First-principles data

Formula, Space group, Case, Method, Remark, Lowest optical phonon at the zone centre (negative if imaginary) [cm⁻¹]
rhombohedral GaBAs2, R3m, -, SevenNet-0 (machine-learned potential), -, 89.12
monoclinic MnFe2Ni3, P2/m, -, MACE-MPA-0 (machine-learned potential), -, 115.2
monoclinic Sc2SbFeO6, Cm, -, PET-OMat-S (machine-learned potential), -, 65.11
Pd2CoNiGe2, P-6m2, -, PET-OMat-S (machine-learned potential), -, -44.47
rhombohedral ordered In0.75Ga0.25As, R3m, "biaxial ε_∥ = +1.6%, (0001) plane", MACE-MPA-0 (machine-learned potential), -, 36.94
trigonal Ga2AlPAs2, P3m1, -, DFT-PBE, -, 60.17
orthorhombic TiNbAl6, Cmmm, -, DFT (r2SCAN), -, 169.9
trigonal TiSiC2, P3m1, "biaxial ε_∥ = +1%, (0001) plane", DFT (LDA), -, 212.9
rock-salt TiC, Fm-3m, +2% uniaxial strain along [001], MEAM (force field), -, 658.0
tetragonal ordered In0.5Ga0.5N, P-4m2, "biaxial ε_∥ = -0.5%, (001) plane", PBE+D4, -, 142.9
matlockite (PbFCl), P4/nmm, "-2.25% biaxial strain in the (001) plane, other dimensions held", CHGNet 0.3.0 (machine-learned potential), -, 51.77
rhombohedral In4NPAs2, R3m, -, PET-OMat-S (machine-learned potential), -, 36.03
tetragonal Pb2CuHgO4, P4/mmm, -, PET-OMat-S (machine-learned potential), -, -74.18
AgAl, P-6m2, +1.6% biaxial strain in the (0001) plane, EAM (force field), doubtful: it relaxed to a cell whose proportions differ from the given one's by over 8%, 82.03
tetragonal bismuth oxyselenide, I4/mmm, under 3 GPa, DFT-PBE, -, 54.57
Al2NP, P3m1, -1% biaxial strain in the (0001) plane, SevenNet-l3i5 (machine-learned potential), -, 141.5